Calculated properties

A P-for-Te substitution (PTe) (site 2 of 3) in GaBa2Te4 (P21/m, monoclinic) (1 of 16 replaced) was studied in GGA-PBEsol (remark: doubtful: the k-mesh, or the interpolation on it, may be too coarse), where its substitution energy equals 1.78 eV. AlB3PAs3 (Pm, monoclinic) was studied in TPSS, where its density of states within about 0.4 eV of the Fermi level equals 0.041 states/eV per atom. CdPrCsTe3 (Cmcm, orthorhombic) was studied in GGA-PBEsol, where its formation energy equals -1.06 eV/atom. The (11-20) surface of Al3Ag4 (R-3m, rhombohedral) (t_film = 5.8 Å) was studied in r²SCAN, where its surface energy equals 1.01 J/m2. Within HSE03+SOC, the (010) surface of VNaCs2O4 (P21/m, monoclinic) (t_film = 6.1 Å) is found to have an ionization energy of 5.44 eV. Y5TiN6 (C2/m) was studied in PET-MAD-S 1.6 (machine-learned potential) (remark: without LO-TO splitting), where its highest zone-center phonon frequency equals 585 cm-1. Ge substituting for Sb in YScSb2 (R-3m) (1 in 14) was studied in r²SCAN, where its lattice constant a equals 4.260 Å, its lattice constant c equals 20.86 Å, its mean distance from the doped site to its 6 nearest neighbours equals 2.886 Å and its change in volume per atom equals -1.127 %. Within PET-OMat-S (machine-learned potential), Al2NiW (Fm-3m, cubic) is found to have a formation energy of -0.03 eV/atom. Within N12-SX, PtTaSe5 (Cmcm, orthorhombic) is found to have a density of states within about 0.4 eV of the Fermi level of 0.180 states/eV per atom. The (11-20) surface of Sn2CaTe3 (P-3m1, trigonal) (t_film = 8.9 Å) was studied in GGA-PBEsol, where its computed smallest direct gap equals 1.196 eV. A neutral S-site vacancy (VS) (site 1 of 8) in W4NbS8Se2 (Cm, monoclinic) (pure-element reservoirs, 30-atom supercell) was studied in rVV10, where its formation energy equals 3.24 eV. Neutral interstitial C (C_{i}) in Nb5S2 (P-1, triclinic) (S-rich limit, 28-atom supercell) was studied in r2SCAN+D3(BJ), where its formation energy equals -0.66 eV. Within SG4, the (001) surface of Re4YSi2 (P42/mnm, tetragonal) (t_film = 10.3 Å) (remark: doubtful: it includes the strain energy of another functional's geometry) is found to have a surface energy of 3.11 J/m2. The (110) surface of double perovskite OsYBa2O6 (t_film = 5.9 Å) was studied in GGA-PBEsol (remark: not the ground state), where its density of states within about 0.2 eV of the Fermi level equals 0.441 states/eV per atom, its spin polarisation near the Fermi level equals 19.41 % and its largest spin moment on one atom equals 1.045 μB. Within vdW-DF2, PtZr2Ge2 (P4/mbm, tetragonal) (remark: doubtful: the average over energy may be far from the value at the Fermi level itself, and can even change the other way) is found to have a density of states within about 0.4 eV of the Fermi level of 0.509 states/eV per atom. Pt4Mo3Nb3W6 (Fmm2, orthorhombic) was studied in PET-OMAD-S (machine-learned potential), where its shear modulus (Hill average) equals 74.37 GPa, its Young's modulus (Hill average) equals 203.8 GPa, its highest zone-centre vibration of the computed cell equals 231.5 cm⁻¹, its energy of mixing from W3Mo3Pt2 and W3Nb3Pt2 in the P-4m2 structure equals -3.499 meV/atom, its Poisson's ratio (Hill average) equals 0.370 and its longitudinal speed of sound in a polycrystal equals 4.716 km/s. Within r2SCAN+D4, P substituting for S in LiLuS2 (R-3m) (1 in 14) is found to have a net spin moment of the cell of 1 μB and a largest spin moment on one atom of 0.506 μB. The (010) surface of BaO3 (Aea2, orthorhombic) (t_film = 10.7 Å) was studied in r²SCAN, where its electron affinity equals 1.62 eV. A neutral Zn vacancy (site 3 of 4) in CdZnO2 (Cm) (32-atom cell) was studied in r²SCAN, where its mean outward shift of the defect site's first shell of neighbours equals 0.481 Å and its largest shift of a host atom equals 1.129 Å. Within HSE, the (101) surface of Cu2Ag3 (P4/nmm, tetragonal) (t_film = 8.4 Å) (remark: doubtful) is found to have a work function of 4.15 eV. Within N12, the (010) surface of ordered PbS0.75Se0.25 (P21/m, monoclinic) (t_film = 10.5 Å) is found to have an electron affinity of 3.40 eV. SnAg2BaSe3Te (P1, triclinic) was studied in HSE, where its computed widest gap near the Fermi level equals 0.988 eV and its computed gap between filled and empty levels equals 0.988 eV. The (101) surface of ScBaSi (P4/nmm, tetragonal) (t_film = 8.0 Å) was studied in DFT-LDA, where its density of states within about 0.2 eV of the Fermi level equals 1.048 states/eV per atom. Within GGA-PBEsol, the (100) surface of Pt3YAs (I4mm, tetragonal) (t_film = 6.0 Å) is found to have a work function of 4.38 eV.